Simulation summary

Calculations on Cu2ZrTe2Se (space group C2/m) with r2SCAN yield an average volume per atom of 24 A^3/atom.